Simulation summary

compound, system, functional, remark, result
Si(100)-(2×1) with H-saturated dimers (1 H on each dimer Si), "one impact of a neutral 25 eV Kr atom, normal-incidence trajectory, lateral offset 1.92 Å from Si (1.2 Å below top) and 0.14 Å from Si (2.5 Å below top), T = 0 K, depths from the top host atom (positive into the slab)", r2SCAN molecular dynamics, "one trajectory, not a mean", instantaneous slab kinetic energy (t = 1.3 fs) 0.00 eV; instantaneous slab kinetic energy (t = 9.8 fs) 0.00 eV; instantaneous slab kinetic energy (t = 18.4 fs) 0.01 eV; instantaneous slab kinetic energy (t = 27.1 fs) 0.02 eV; instantaneous slab kinetic energy (t = 35.9 fs) 0.09 eV; instantaneous slab kinetic energy (t = 45.4 fs) 0.80 eV
bare monoclinic HfO2(-111), "one impact of a neutral 25 eV N atom, incident along the normal, on a line that passes 0.80 Å from O 1.2 Å below the top and 1.59 Å from Hf 1.2 Å below the top, slab at 0 K, depths below the host's highest atom, negative above it", r2SCAN molecular dynamics, "the total energy wasn't well conserved; one trajectory, not a mean", instantaneous slab kinetic energy (t = 18.6 fs) 1.98 eV; instantaneous slab kinetic energy (t = 23.1 fs) 8.22 eV; instantaneous slab kinetic energy (t = 64.1 fs) 6.29 eV; instantaneous slab kinetic energy (t = 130.4 fs) 11.60 eV; instantaneous slab kinetic energy (t = 230.6 fs) 11.24 eV; instantaneous slab kinetic energy (t = 373.3 fs) 8.51 eV